Simulation summary

Compound	Case	Functional	Remark	Hf 4f7/2 XPS binding energy referred to the vacuum level of the surface before adsorption and calibrated to a single measured peak [eV]
monoclinic HfO$_{2}$(001) after fluorination, with 7.6 F atoms/nm² in bridge sites	Hf atom (bonded to 4 Cl, and to O and F of the surface) of intact adsorbed HfCl4, coverage 0.95 × 10¹⁴ cm⁻²	HSE06 ΔSCF on r²SCAN+rVV10 geometries	its lab check passed, but had no case like this; one of several forms of this termination; the surface is metastable, as it has a lower form; its calibration, in a metal, may not carry over; less sure for a transition metal in a compound	23.08
SiO$_{2}$ (amorphous, 4.1 surface OH per nm²)	Hf atom (bonded to 4 Br, and to 2 O of the surface) of intact adsorbed HfBr4, coverage 0.69 × 10¹⁴ cm⁻²	r²SCAN ΔSCF on r²SCAN+rVV10 geometries	its lab check passed, but had no case like this; one small patch, and a learned potential made the glass; the surface is metastable, as it has a lower form; its calibration, in a metal, may not carry over; less sure for a transition metal in a compound	22.90
Al$_{2}$O$_{3}$ (amorphous, 7.2 surface OH per nm²)	Hf atom (bonded to 4 Cl, and to 3 O of the surface) of intact adsorbed HfCl4, coverage 0.90 × 10¹⁴ cm⁻²	PBEsol ΔSCF on r²SCAN+rVV10 geometries	its lab check passed, but had no case like this; one small patch, and a learned potential made the glass; the surface is metastable, as it has a lower form; its calibration, in a metal, may not carry over; a bond of the surface opens; less sure for a transition metal in a compound	21.94
a-Si$_{3}$N$_{4}$ with 4.3 NH$_{2}$/nm² and 4.3 NH/nm²	Hf atom (bonded to 4 Cl, and to 2 N of the surface) of intact adsorbed HfCl4, coverage 0.86 × 10¹⁴ cm⁻²	PBEsol ΔSCF on r²SCAN+rVV10 geometries	its lab check passed, but had no case like this; one small patch, and a learned potential made the glass; the surface is metastable, as it has a lower form; its calibration, in a metal, may not carry over; less sure, as electrons probably drifted into a level that the hole pulls down; less sure for a transition metal in a compound	20.79